Calculated properties

At the HSE06 level, an O vacancy near the interface of amorphous Al2O3 on amorphous InGaZnO4 (4.2 Å into the amorphous Al2O3 from interface 2, at a site bonded to 3 Al) (remark: one site in one model; one charge is only metastable; not converged with the cell's size; this method missed its lab check; includes rebonding) shows a vertical trap level E_T − E_V(a-InGaZnO4) for charge 0 → +1 of 1.05 eV, a relaxation energy after the vertical transition from charge 0 to +1 of 2.87 eV and a configuration coordinate displacement ΔQ for the +1/0 transition of 12.1 amu^½ Å.